* TaRu$_3$Al$_2$(110) surface [P4/mmm, tetragonal], 4.3 Å slab: HSE06 hybrid DFT workfunction 4.64 eV